First-principles data

1. BaFeRhAs2 (I-4m2), (100) surface, 7.9 Å film: mTASK density of states within about 0.2 eV of the Fermi level 0.451 states/eV per atom, spin polarisation near the Fermi level 30.35 %, largest spin moment on one atom 3.226 μB
2. intermetallic Hf4Al3 (#65), neutral Hf vacancy (15-fold site), Al-rich limit, 28-atom supercell: DFT-PBEsol formation energy 3.31 eV
3. pyrite-type PbO2: hybrid DFT (HSE06) theoretical gap between filled and empty levels 0.112 eV
4. rubidium lithium titanium chloride Rb2LiTiCl6 (#164), (10-10) facet, 6.0 Å thick: MACE-MPA-0 (machine-learned potential) surface energy 0.11 J/m2
5. magnesium vanadium oxide MgV2O6 (#15), (001) facet, 10.8 Å thick: DFT-PBEsol ionization energy 8.18 eV
6. ordered Li2TlAlSe1.5S2.5 (#1): SevenNet-0 (machine-learned potential) formation energy -0.92 eV/atom
7. (100)-oriented intermetallic ScNiSn surface (#62), 9.9 Å thick: DFT-PBEsol (remark: doubtful: this method may have relaxed the cell to another structure than the given one) work function 4.33 eV
8. potassium lead bromide KPbBr3 (#63): EV93 hole mass (harmonic mean over directions) 0.855 m_e
9. ordered InP0.375As0.625 (#156), Al replacing In (site 3 of 8), 1 of 24 replaced: DFT-PBEsol theoretical gap between filled and empty levels 0.031 eV
10. intermetallic Pd7Au2 (#162), neutral Au antisite on the Pd site (next to 2 Au and 10 Pd), Au-rich limit, 27-atom supercell: DFT-PBEsol formation energy -0.19 eV
11. SrCaU2O8 (P2/m): DFT-PBEsol formation energy -3.32 eV/atom
12. intermetallic La2Ir2Ni (#12), neutral Ir vacancy, periodic cell with 30 atoms: DFT (r2SCAN) density of states within about 0.4 eV of the Fermi level 0.639 states/eV per atom